Task: estimate the HISS result for a copper atom occupying a gallium lattice site in beta-Ga2O3 (space group C2/m) (Ga site surrounded by 6 O atoms averaging 2.00 Å away, m_tot(q = 0) = 2 μB, m_tot(q = -1) = 1 μB) (remark: the host also self-traps holes; such barriers missed their lab check, and real ones can be far lower).
Answer: classical hole capture barrier at charge -1 from the configuration coordinate diagram 0.45 eV and Marcus activation energy for hole capture by the defect in charge state -1 0.33 eV

Q: What does ωB97M-V//ωB97X-D3(BJ) give for anion dissociation (IrCl(OH)⁻ → Ir(OH) + Cl⁻, gas phase) (remark: not checked against measurements)?
A: The energy of dissociation at 0 K is 2.89 eV.

Task: estimate the RPBE//r²SCAN+rVV10 result for the etch step (*Ge)Ge(OH)3 + H2O(g) + H2O(g) → *GeH + Ge(OH)4(g) + H2O(g) (H2O breaking the last Ge-Ge back bond, with a second H2O as the proton's relay; once the site has reacted with 2 H2O) on Si0.5Ge0.5(100)-(2×1), with one H on each dimer atom (1.22 nm² cell) (remark: not checked against measurements; one random arrangement of the alloy).
Answer: joint adsorption energy of both molecules prior to reaction, with negative values for bound states -0.52 eV, reaction energy from the separated reactants to the separated products -0.36 eV, E(adsorbed products) − E(separated reactants) -0.25 eV and energy required to desorb both product molecules into the gas phase -0.12 eV

Q: What does harmonic transition-state theory on r²SCAN+rVV10//rev-vdW-DF2 give for the reaction NH3* + F* → NH2* + HF* on Si-terminated NiSi2(111) (remark: the same calculation in rev-vdW-DF2 missed its lab check on barriers; a lower minimum than the products' lies just after the saddle; no saddle was found on the path)?
A: The log10 of the reverse rate coefficient in s⁻¹ per surface site at 300 °C, for unit coverages of the reacting species is 13.1.

Q: What does DFT-LDA give for RP-structured Sr2TiO4 (epitaxial (001) film, -1% in-plane biaxial strain, I4/mmm symmetry) (remark: not checked against measurements)?
A: The calculated band gap Eg is 2.06 eV.

Task: estimate the rev-vdW-DF2 result for SiCHCH2(ads) on Cu(111) (remark: this method missed its lab check).
Answer: E_form (ref. CH4(g), SiH4(g), H2(g)) 2.24 eV

Task: estimate the r2SCAN meta-GGA result for an O atom (bonded to 3 In and 1 Zn; 3.73 Å from the defect) at interstitial H (charge +1; as a hydroxyl; nearest metals Zn at 2.7 Å, In at 2.7 Å, In at 2.9 Å, Zn at 3.0 Å and In at 3.2 Å) in amorphous In-Zn oxide (In:Zn = 2:1) (remark: such values missed their lab check; a learned potential made the glass; the sign means little, as η is near 1).
Answer: ¹⁷O quadrupole coupling constant (C_Q) -2.30 MHz and EFG asymmetry parameter η 0.95

Q: What does r²SCAN+rVV10//rev-vdW-DF2 give for the reaction Al(CH3CH(CH2)CH3)3* → Al(CH3CH(CH2)CH3)2* + CH3CH(CH2)CH3* on Al-terminated θ-CuAl2(001) precovered with 15.9 Al per nm² (1.83 nm² cell) (remark: the same calculation in rev-vdW-DF2 missed its lab check on clean surfaces' barriers; the surface itself rearranges; no saddle was found on the path)?
A: The energy of the highest point on the proposed path relative to the gas-phase reactant is -1.39 eV.